First-principles data

We ran r²SCAN+U on BaCo2(AsO4)2 (R-3) and found that its mean phonon frequency ⟨ω⟩ for Ba atoms is 76 1/cm, its mean phonon frequency ⟨ω⟩ for Co atoms is 212 1/cm, its mean phonon frequency ⟨ω⟩ for As atoms is 329 1/cm and its mean phonon frequency ⟨ω⟩ for O atoms is 452 1/cm.
When Ga2GeO4F2 (Pnma, orthorhombic) (at 600 K) is calculated with r2SCAN, the lattice thermal conductivity is 5.8 W/mK, the κ_lat without phonon-isotope scattering is 5.9 W/mK, the phonon thermal conductivity for a grain size of 100 nm is 4.0 W/mK, the lattice heat diffusivity is 1.7 mm²/s, the CV is 3.47 MJ/(m³ K) and the heat-capacity-weighted phonon–phonon linewidth in per cent of frequency is 3.0.
When La2Zn6Ge3 (P-62m) is calculated with r²SCAN+SOC (remark: The undoped crystal's own electrons and holes change the coefficient by 10 μV/K or more up to 10²⁰ per cm³ at 300 K, up to 10²⁰ at 600 K and up to 10²¹ at 900 K, and the second set's often at heavier doping and lower temperature too. Those values, of which some even have their sign reversed, hang on the overlap, and on giving electrons and holes the same relaxation time. r2SCAN can close a real gap. HSE06 gives these bands no gap), the thermoelectric power of the undoped crystal at 300 K is -38 μV K⁻¹, the thermoelectric power of the undoped crystal at 600 K is -39 μV K⁻¹ and the thermoelectric power of the undoped crystal at 900 K is -25 μV K⁻¹.
We ran r2SCAN on baddeleyite-type TiO2 (P21/c) (at 300 K) and found that its κL along a is 9.3 W/mK, its κL,b is 9.6 W/mK and its c-axis lattice thermal conductivity is 9.1 W/mK. In experiments on TiO2 (phase not stated), the thermal conductivity is 9 W/(m K) (in the basal plane, 273 K). In experiments on TiO2 (rutile, P42/mnm), the thermal conductivity is 0.12 W/(cm K) (along c, 288 K).
When holes in the valence band of CdAg2GeTe2Se2 (Fmm2, orthorhombic) is calculated with r²SCAN+SOC (remark: The undoped crystal's own electrons and holes change the coefficient by 10 μV/K or more up to 10¹⁹ per cm³ at 300 K, up to 10²⁰ at 600 K and up to 10²⁰ at 900 K, and the second set's often at heavier doping and lower temperature too. Those values, of which some even have their sign reversed, hang on the gap, and on giving electrons and holes the same relaxation time. r2SCAN usually makes a gap too narrow. HSE06 gives these bands a gap of 0.41 eV), the thermopower at 600 K for a doping level of 1e+18 cm⁻³ is -24 μV K⁻¹, the thermopower at 600 K for a doping level of 1e+19 cm⁻³ is 91 μV K⁻¹, the thermopower at 600 K for a doping level of 1e+20 cm⁻³ is 227 μV K⁻¹ and the thermopower at 600 K for a doping level of 1e+21 cm⁻³ is 90 μV K⁻¹.
We ran HSE06+SOC on electron transport in MoSrO4 (Cmcm, orthorhombic) and found that its maximum S²σ/τ at 300 K is 4.9 ×10¹⁰ W/(m K² s), its maximum S²σ/τ at 600 K is 12 ×10¹⁰ W/(m K² s) and its maximum S²σ/τ at 900 K is 19 ×10¹⁰ W/(m K² s).
When MgH4C4O6 (I222, orthorhombic) is calculated with r2SCAN, the highest longitudinal-optic (LO) polar mode frequency is 3570 1/cm.
When Mo2Cs3I9 (P63/mmc, hexagonal) is calculated with r²SCAN+U+rVV10 (remark: without LO-TO splitting), the maximum zone-center phonon frequency (no LO-TO splitting) is 202 1/cm.